DFT results

α-cristobalite SiO2(101) with 4.9 single silanols per nm², Se atom (in C3H9ClSbSeSi; bonded to Si and Sb; accepting an H bond from O) of the adsorbed product of the step O-SbCl2* + Se(SiMe3)2 → O-SbCl(Se(SiMe3))* + SiMe3Cl (earlier: SbCl3 binds at O-H and loses Cl as HCl), coverage 0.61 per nm²
functional: r2SCAN ΔSCF on r2SCAN+rVV10 geometries
remark: not checked against measurements; the product may have lower forms; less sure, as electrons probably drifted into a level that the hole pulls down
core-level Se 3d5/2 binding-energy shift (relative to Se bonded to 2 Si in gaseous Se(SiMe3)2): 0.02 eV
final-state (screening) part of the Se 3d5/2 shift (relative to Se bonded to 2 Si in gaseous Se(SiMe3)2): -0.92 eV